First-principles data

Compound & Space group & Method & Result \\
\hline
Yb$_2$Au$_3$Sn$_2$ intermetallic & R$\bar{3}$m, No. 166 & r2SCAN & states at the Fermi level per eV per atom of its element (Yb 5d) 0.28; states at the Fermi level per eV per atom of its element (Yb 4f) 1.31; states at the Fermi level per eV per atom of its element (Au 5d) 0.068; states at the Fermi level per eV per atom of its element (Sn 5s) 0.024; states at the Fermi level per eV per atom of its element (Sn 5p) 0.30 \\
lanthanum iridium indium carbide (La$_2$IrInC) & P4/mmm, No. 123 & r2SCAN & states at the Fermi level per eV per atom of its element (La 5d) 0.53; states at the Fermi level per eV per atom of its element (La 4f) 0.12; states at the Fermi level per eV per atom of its element (Ir 5d) 0.55; states at the Fermi level per eV per atom of its element (In 5s) 0.055; states at the Fermi level per eV per atom of its element (In 5p) 0.74; states at the Fermi level per eV per atom of its element (C 2p) 0.20 \\
Zn$_6$Ga$_2$Al intermetallic & C2/m, No. 12 & r2SCAN & states at the Fermi level per eV per atom of its element (Zn 3d) 0.006; states at the Fermi level per eV per atom of its element (Ga 4s) 0.11; states at the Fermi level per eV per atom of its element (Ga 4p) 0.27; states at the Fermi level per eV per atom of its element (Al 3p) 0.22 \\
magnesium hafnium niobium nitride (Mg$_2$HfNbN$_4$) & P2/m, No. 10 & r2SCAN & states at the Fermi level per eV per atom of its element (Hf 5d) 0.22; states at the Fermi level per eV per atom of its element (Nb 4d) 0.93; states at the Fermi level per eV per atom of its element (N 2p) 0.12 \\
YbRu2Si2 & I4/mmm & r2SCAN & states at the Fermi level per eV per atom of its element (Yb 5d) 0.48; states at the Fermi level per eV per atom of its element (Yb 4f) 3.56; states at the Fermi level per eV per atom of its element (Ru 4d) 0.57; states at the Fermi level per eV per atom of its element (Si 3p) 0.20 \\
HfTi2Pd2 & I4/mmm & r2SCAN & states at the Fermi level per eV per atom of its element (Hf 5d) 1.09; states at the Fermi level per eV per atom of its element (Ti 3d) 0.55; states at the Fermi level per eV per atom of its element (Pd 4d) 0.21 \\
sodium protactinium iridium oxide (Na$_2$PaIrO$_6$) & C2/m, No. 12 & r2SCAN & states at the Fermi level per eV per atom of its element (Pa 6d) 0.093; states at the Fermi level per eV per atom of its element (Pa 5f) 0.23; states at the Fermi level per eV per atom of its element (Ir 5d) 1.54; states at the Fermi level per eV per atom of its element (O 2p) 0.17 \\
WRh2Zn2 & Cmmm & r2SCAN & states at the Fermi level per eV per atom of its element (W 5d) 0.69; states at the Fermi level per eV per atom of its element (Rh 4d) 0.41; states at the Fermi level per eV per atom of its element (Zn 3d) 0.007 \\
terbium nickel boride (Tb$_3$Ni$_7$B$_2$) & P6$_3$/mmc, No. 194 & r2SCAN & states at the Fermi level per eV per atom of its element (Tb 5d) 0.43; states at the Fermi level per eV per atom of its element (Ni 3d) 0.41; states at the Fermi level per eV per atom of its element (B 2p) 0.28 \\
barium calcium copper antimonide (BaCaCuSb$_2$) & Cmc2$_1$, No. 36 & r2SCAN+rVV10 & states at the Fermi level per eV per atom of its element (Ba 5d) 0.35; states at the Fermi level per eV per atom of its element (Ca 3d) 0.20; states at the Fermi level per eV per atom of its element (Cu 3d) 0.34; states at the Fermi level per eV per atom of its element (Sb 5s) 0.012; states at the Fermi level per eV per atom of its element (Sb 5p) 0.82 \\
V$_4$W$_4$Mo$_5$ intermetallic & C2/m, No. 12 & r2SCAN & states at the Fermi level per eV per atom of its element (V 3d) 0.55; states at the Fermi level per eV per atom of its element (W 5d) 0.30; states at the Fermi level per eV per atom of its element (Mo 4d) 0.32 \\
HfIrCuIn & F-43m & r2SCAN & states at the Fermi level per eV per atom of its element (Hf 5d) 0.91; states at the Fermi level per eV per atom of its element (Ir 5d) 0.45; states at the Fermi level per eV per atom of its element (Cu 3d) 0.21; states at the Fermi level per eV per atom of its element (In 5s) 0.033; states at the Fermi level per eV per atom of its element (In 5p) 0.40 \\